Computed values

* La2PbHfO6 (R-3), at 3 GPa: r²SCAN change in volume -3.022 %